DFT results

According to SevenNet-0 (machine-learned potential), GaIn2AlO6 [No. 146] has an enthalpy of formation of -2.0 eV/atom.
At the PET-MAD-S 1.6 (machine-learned potential) level, ZnSn3S2Se2 [No. 139] shows an enthalpy of formation of -0.4 eV/atom.
According to MACE-MPA-0 (machine-learned potential), CuCdSSe [No. 25] has an enthalpy of formation of -0.3 eV/atom.
At the DFT (PBEsol) level, a freestanding sheet of WSSe shows an enthalpy of formation of -0.5 eV/atom.
At the DFT-LDA level, Ni8CoFe2Mn [No. 25] (remark: doubtful: it includes the strain energy of another functional's geometry) shows an enthalpy of formation of 0.0 eV/atom.
At the r2SCAN meta-GGA level, Sn2PbSrO6 [No. 123] shows an enthalpy of formation of -2.0 eV/atom.
At the SevenNet-l3i5 (machine-learned potential) level, OsNa2Se4 [No. 189] shows an enthalpy of formation of -0.4 eV/atom.
According to SevenNet-l3i5 (machine-learned potential), Al3As2Sb [No. 119] has an enthalpy of formation of -0.4 eV/atom.
According to PET-OMat-S+D3(BJ) (machine-learned potential), Al2TeSe [No. 160] has an enthalpy of formation of -0.4 eV/atom.
According to PET-OMat-S (machine-learned potential), PtNiGe3 [P3m1] has an enthalpy of formation of -0.1 eV/atom.
At the r2SCAN meta-GGA level, SnVZr2Se8 [No. 164] (remark: doubtful: it includes the strain energy of another functional's geometry) shows an enthalpy of formation of -1.1 eV/atom.
At the DFT-LDA level, Au2Ni3Sb2 [Cm] shows an enthalpy of formation of 0.0 eV/atom.
At the r2SCAN meta-GGA level, Al2PtCo [No. 26] (remark: doubtful: it includes the strain energy of another functional's geometry) shows an enthalpy of formation of -0.6 eV/atom.
At the DFT-LDA level, SnPdSb2 [No. 160] shows an enthalpy of formation of 0.0 eV/atom.
At the PBE+D3(BJ) level, Mo2SSe2Te [No. 8] shows an enthalpy of formation of -0.6 eV/atom.
At the DFT-LDA level, Ti4PtPd3Si8 [Pm] (remark: doubtful: it includes the strain energy of another functional's geometry) shows an enthalpy of formation of -0.6 eV/atom.